Al in Fm-3m, jump of one solute In atom into a neighboring Al vacancy, 2.83 Å jump with fractional vector 0, 0.5, 0.5 by LAK + a wind-force scattering model (remark: the same calculation in r2SCAN missed its lab check) -> K (= Z*_w·ρ, j ∥ jump direction, negative along the electron flow) -69 μΩ cm
cubic Cu in Fm-3m, exchange of a solute In atom with a neighboring Cu vacancy, 2.53 Å hop along (0, 0.5, 0.5) in fractional coordinates by r2SCAN + a wind-force scattering model (remark: this method missed its lab check) -> K (= Z*_w·ρ, j ∥ jump direction, negative along the electron flow) -104 μΩ cm
hexagonal Al3Y in P6_3/mmc, exchange of a host Al atom with a neighboring Al vacancy, 2.78 Å hop along (0.14, -0.14, 0.5) in fractional coordinates by PBEsol + a wind-force scattering model (remark: the same calculation in r2SCAN missed its lab check; its sign is often wrong in transition metals) -> K (= Z*_w·ρ, j ∥ jump direction, negative along the electron flow) -179 μΩ cm
Ni2Si in Pnma, jump of one host Ni atom into a neighboring Ni vacancy, 2.54 Å jump with fractional vector -0.29, -0.5, 0.15, from the 4c Ni site whose nearest neighbor is Si at 2.32 Å to the 4c Ni site whose nearest neighbor is Si at 2.29 Å by PBEsol + a wind-force scattering model (remark: the same calculation in r2SCAN missed its lab check; its sign is often wrong in transition metals) -> K (= Z*_w·ρ, j ∥ jump direction, negative along the electron flow) -138 μΩ cm
monoclinic Al8Mo3 in C2/m, exchange of a host Al atom with a neighboring Al vacancy, 2.71 Å hop between equivalent Al 4i sites (nearest neighbor Al at 2.68 Å), jump vector (0.26, 0, -0.08) in fractional coordinates, β = 101° by LAK + a wind-force scattering model (remark: the same calculation in r2SCAN missed its lab check; the scattering model may not suit this case; may be far off, as the crystal has few carriers; its sign is often wrong in transition metals) -> K (= Z*_w·ρ, j ∥ jump direction, negative along the electron flow) 4127 μΩ cm
hexagonal Ru in P6_3/mmc, exchange of a solute Zn atom with a neighboring Ru vacancy, 2.7 Å hop along (1, 1, 0) in fractional coordinates by r2SCAN + a wind-force scattering model (remark: this method missed its lab check; its sign is often wrong in transition metals) -> K (= Z*_w·ρ, j ∥ jump direction, negative along the electron flow) 37 μΩ cm
cubic W in Im-3m, exchange of a solute Cr atom with a neighboring W vacancy, 2.74 Å hop along (0.5, 0.5, 0.5) in fractional coordinates by r2SCAN + a wind-force scattering model (remark: this method missed its lab check; the functionals differ widely; its sign is often wrong in transition metals) -> K (= Z*_w·ρ, j ∥ jump direction, negative along the electron flow) -272 μΩ cm
tetragonal MoSi2 in I4/mmm, exchange of a host Si atom with a neighboring Si vacancy, 2.58 Å hop along (0, 0, 0.33) in fractional coordinates by LAK + a wind-force scattering model (remark: the same calculation in r2SCAN missed its lab check; the scattering model may not suit this case; may be far off, as the crystal has few carriers; its sign is often wrong in transition metals) -> K (= Z*_w·ρ, j ∥ jump direction, negative along the electron flow) 25 μΩ cm
tetragonal Al3V in I4/mmm, exchange of a host Al atom with a neighboring Al vacancy, 2.65 Å hop from the Al 4d site to a symmetry-equivalent site, Δr = (-0.5, 0.5, 0) in fractional coordinates, D022 phase by r2SCAN + a wind-force scattering model (remark: this method missed its lab check; the scattering model may not suit this case; may be far off, as the crystal has few carriers; its sign is often wrong in transition metals) -> K (= Z*_w·ρ, j ∥ jump direction, negative along the electron flow) -165 μΩ cm
cubic NiSi2 in Fm-3m, exchange of a host Ni atom with a neighboring Ni vacancy, 3.81 Å hop along (0, 0.5, 0.5) in fractional coordinates by RPBE + a wind-force scattering model (remark: the same calculation in r2SCAN missed its lab check; the real crystal may never be dilute in its defects; may depend on the cell's size; its sign is often wrong in transition metals; the jump passes through an intermediate minimum) -> K (= Z*_w·ρ, j ∥ jump direction, negative along the electron flow) -224 μΩ cm
cubic Al3Li in Pm-3m, exchange of a host Al atom with a neighboring Al vacancy, 2.83 Å hop along (0, 0.5, 0.5) in fractional coordinates by LAK + a wind-force scattering model (remark: the same calculation in r2SCAN missed its lab check) -> K (= Z*_w·ρ, j ∥ jump direction, negative along the electron flow) -140 μΩ cm
Mo3Al in Pm-3n, jump of one host Mo atom into a neighboring Mo vacancy, 2.47 Å jump with fractional vector 0.5, 0, 0 by PBEsol + a wind-force scattering model (remark: the same calculation in r2SCAN missed its lab check; the calculated sign isn't robust; its sign is often wrong in transition metals) -> K (= Z*_w·ρ, j ∥ jump direction, negative along the electron flow) -90 μΩ cm